First-principles data

When Al2PAs (R3m) is calculated with DFT-PBEsol, the second-order elastic constant C13 is 42.20 GPa, the second-order elastic constant C33 is 153.4 GPa, the second-order elastic constant C44 is 37.39 GPa, the Hill-averaged Poisson ratio is 0.273, the Vickers hardness (empirical model) is 6.415 GPa and the longitudinal wave velocity of the polycrystalline aggregate is 6.659 km s⁻¹.
We ran MACE-MPA-0 (machine-learned potential) on Ni2PtRuGe4 (Pm) (+1.2% isotropic strain within the (001) plane) and found that its strain energy Es is 2.427 meV per atom and its ⟨σ∥⟩ (tension positive) is 2.137 GPa.